crystal; space group; case; functional; WF [eV]
WMo₂O₆; P4₂/mnm, tetragonal; (001)-oriented surface, d_slab = 4.0 Å; HSE06; 3.30
Ti₂Rh; I4/mmm, tetragonal; (001)-oriented surface, d_slab = 19.4 Å; HSEsol; 4.45
Y₂Pd₂Al; P4/mbm, tetragonal; (100)-oriented surface, d_slab = 11.1 Å; HSE06; 3.04
TiRuPtAl; P4mm, tetragonal; (110)-oriented surface, d_slab = 4.4 Å; r2SCAN+D3(BJ); 4.67